Calculated properties

clean Cu(111) vs. amorphous SiO₂ with 4.1 OH/nm², initial uptake of tetrakis(dimethylamido)hafnium after the inhibitor acetic acid (100 Pa; a layer with a one-molecule gap in each cell wherever it stays), precursor partial pressure 10 Pa by transition-state theory on optB88-vdW//r2SCAN+rVV10 (no better than guessing on published processes) (remark: r2SCAN+rVV10 missed its lab check on sticking probabilities; first steps on ideal surfaces, not a film's selectivity; one patch of a glass that a learned potential made; the limits are for a further step that takes 1 s or no time; the slab has a lower form; this approach missed its lab check on selectivity; uptake on Cu(111) is rough; uptake on SiO2 is rough) => lower bound on the base-10 logarithm of the uptake rate on Cu(111) relative to SiO₂ at 150 °C -12.4, upper bound of log_10(r_Cu(111)/r_SiO₂), r = uptake rate, at 150 °C -4.4